Computed values

According to hybrid DFT (HSE06), AlZrTe (space group P4/nmm) has a calculated bandgap of 0.00 eV.
According to DFT (PBEsol), a (10-10) slab of YCuPb (approximately 8 Å thick, with Ni on the outermost Cu sites) has a work function Φ of 4.48 eV.
At the r2SCAN+rVV10 level, silver-site cobalt (CoAg) (site 1 of 2) in Ag2W2O7 (space group P-1) (sublattice concentration 1/8) shows a total magnetization of the cell of 2.063 μ_B and a max. atomic spin moment m_s of 2.173 μ_B.
According to DFT (PBEsol), a Cs3K2AgSb2(11-20) slab (space group R-3m) (9.3 Å thick) has a calculated min. direct gap of 0.336 eV.
According to DFT (LDA), lanthanum-site zirconium (ZrLa) in LaO2 (space group Immm) (sublattice concentration 1/10) has a calculated energy of the lowest unoccupied state relative to the highest occupied state of 0.701 eV.
According to r2SCAN+SOC, a TaRhAl2(110) slab (space group P4/mmm) (12.4 Å thick) (remark: doubtful) has a DOS within ~0.2 eV of E_F of 0.465 states/eV per atom.
At the DFT (PBEsol) level, a neutral copper vacancy (VCu) in Mg2NiCu3 (space group R-3m) (24 atoms per supercell, pure elements as reference) shows a defect formation energy of 1.33 eV.
At the PET-OMAD-S (machine-learned potential) level, a neutral W vacancy in Hf2Ta2WC5 (space group R-3m) (40-atom cell, from the pure elements) shows a defect formation energy of 2.25 eV.
According to HSEsol, zirconium-site hafnium (HfZr) (next to 3 Si and 4 Zn) in Zr2ZnSi (space group C2) (sublattice concentration 1/14) has a DOS within ~0.4 eV of E_F of 0.461 states/eV per atom.
According to DFT (LDA), an ordered CdS0.5Se0.5(110) slab (space group I4_1/amd) (3.9 Å thick) (remark: doubtful: it includes the strain energy of another functional's geometry) has a γ_surf of 0.54 J/m2.
At the HSE12 level, AgTlSnF6 (space group P312) shows a calculated largest energy gap near the Fermi level of 5.017 eV and a calculated energy of the lowest unoccupied state relative to the highest occupied state of 5.017 eV.
According to N12, Y5Ir4In (space group P4/mmm) (remark: doubtful) has a DOS within ~0.2 eV of E_F of 0.466 states/eV per atom.